CdZn2O3 (Cmc21), (310) surface; r2SCAN meta-GGA; E_surf: 1.03 J m-2
MgSc7In23TcS48 (R3); r2SCAN meta-GGA (remark: the magnetic order is undecided); maximum atomic magnetic moment μ_max: 1.97 μB
KTlAl₂As₄S₁₀ (P1); r2SCAN meta-GGA; density ρ: 3.29 g/cm3; energy relative to competing phases: 26 meV/atom; E_coh per atom: 3.48 eV/atom
Ba₄Bi₂O (I4mm); an optimally tuned hybrid (PBE-based); optimally tuned αSR: 32.2 %; spread of the Wannier function used for tuning: 4.91 Å²
OsIr (P-6m2), (0001) surface plane, slab: large; r2SCAN meta-GGA; ΔE_N* (r2SCAN): -1.19 eV; ΔE_O* (r2SCAN): -0.30 eV; nitrogen adsorption energy minus oxygen adsorption energy with the r2SCAN meta-GGA functional: -0.88 eV
Y7Co6Al5 (Pmc21); r2SCAN meta-GGA; maximum atomic magnetic moment μ_max: 1.44 μB; magnetisation μ0M: 0.00 T; abs(P(EF)): 0.00 %
Nb₂Ge (Pnma); r2SCAN meta-GGA; G: 101 GPa; Young's modulus E: 256 GPa
ordered Ti₂OsIr₂Ge₀.₇₅Si₁.₂₅ (R3m); r2SCAN meta-GGA; mean atomic volume: 15.1 Å^3/atom
Sr₄Ca₃Pd₁₇ (P-43m); r2SCAN meta-GGA; mean atomic volume: 19.1 Å^3/atom
Cu₄Pd₁₂S₇ (I-43m), (110) surface plane; RPBE; hydrogen adsorption energy calculated with the RPBE functional: -0.12 eV
BiSbO₃ (P2₁2₁2); r2SCAN meta-GGA (remark: with spin-orbit coupling); energy relative to competing phases: 48 meV/atom
ordered ZnGeAs₀.₅P₁.₅ (C2); r2SCAN meta-GGA; E_f: -0.27 eV/atom
Au (Fm-3m); r2SCAN+rVV10; B0: 168 GPa [observed: bulk modulus = 166 GPa (fcc)]
VS₂ (P6₃/mmc); r2SCAN+rVV10 (remark: the magnetic order is undecided); maximum atomic magnetic moment μ_max: 0.90 μB; magnetisation μ0M: 0.21 T; abs(P(EF)): 29 %; energy gain of the FM state over the most stable alternative spin configuration: 0.0 meV per magnetic atom
W₂As₃S₄ (P312); HSE06 hybrid DFT; calculated direct gap Eg^dir: 1.95 eV; bandgap calculated with spin–orbit coupling (SOC): 1.10 eV
Ag5AlTe4 (P-42m); r2SCAN+rVV10; total magnetic moment per atom: 0.00 μ_B/atom